{"formula": "aqueous-phase scission of the silicon–oxygen bond in SiF₃-OSi(OH)₃ (a molecular model for SiO₂) by the F⁻ ion", "case": "4 further explicit waters, etchant at 1 mol/L, associative path", "xc": "r²SCAN-D4/SMD//B3LYP-D4", "remark": "this method missed its lab check", "Gibbs energy barrier at 25 °C (largest rise from the reactants or any minimum reached first) [kJ/mol]": 35.5, "log10 of the Eyring rate per bond in s⁻¹ (25 °C, 1 mol/L of etchant)": 6.6}
{"formula": "aqueous-phase scission of the tungsten–oxygen bond in WO₂(OH)-OWO₂OH (a molecular model for WO₃) by the F⁻ ion", "case": "3 further explicit waters, etchant at 1 mol/L, an alternative to the lowest path found, a path on which the metal first binds the new group", "xc": "DLPNO-CCSD(T)/CBS//B3LYP-D4 plus ωB97M-V/SMD solvation", "remark": "this method missed its lab check; the metal has fewer neighbors than in many solids, so may react far more easily than its film; the metal may hold too few waters; ωB97M-V's barriers on metals are below measured ones; forms with a further bridge, which can be much lower, were left out", "Gibbs energy barrier at 25 °C (largest rise from the reactants or any minimum reached first) [kJ/mol]": 48.1}
{"formula": "Ti–O bond cleavage in Ti(OH)₃-OTi(OH)₃ (a cluster model of TiO₂) by HF₂⁻ in aqueous solution", "case": "no further explicit waters, etchant at 1 mol/L, a path on which the metal first binds the new group", "xc": "ωB97M-V/SMD//B3LYP-D4", "remark": "this method missed its lab check; the metal has fewer neighbors than in many solids, so may react far more easily than its film; the metal may hold too few waters; with so few waters the barrier may be far off; ωB97M-V's barriers on metals are below measured ones; forms with a further bridge, which can be much lower, were left out", "Gibbs energy barrier at 25 °C (largest rise from the reactants or any minimum reached first) [kJ/mol]": 44.4, "log10 of the Eyring rate per bond in s⁻¹ (25 °C, 1 mol/L of etchant)": 5.0}
{"formula": "oxidative attack of HO₂⁻ on the Si–Si bond of the SiH(SiH₃)₂–SiH₃ cluster model of Si in water", "case": "no further explicit waters, etchant at 1 mol/L, an alternative to the lowest path found, multistep oxidation", "xc": "PBE0-D3(BJ)/SMD//B3LYP-D4", "remark": "this method missed its lab check; rough, as a constrained structure stands in for a saddle; with so few waters the barrier may be far off", "Gibbs energy barrier at 25 °C (largest rise from the reactants or any minimum reached first) [kJ/mol]": 32.9}